First-principles data

fluorinated (-111) surface of monoclinic ZrO2 with 18.0 F atoms per nm², reaction Zr* + 4 F* + 3 C2H6(g) → Zr vacancy + ZrF(C2H5)3(g) + 3 HF(g) at a top Zr atom (originally bonded to 6 F; already out on the surface, 6.4 Å from its lattice site), on a reconstructed surface, cell area 1.33 nm² | HSE06-D3(BJ)//r²SCAN+rVV10 (remark: r2SCAN+rVV10 missed its lab check on which materials etch; the last uptake includes an O atom's return to its site; the surface has many rebuilt forms, and lower ones may exist; the surface is metastable, as it has a lower form) | overall reaction energy per atom removed: 9.74 eV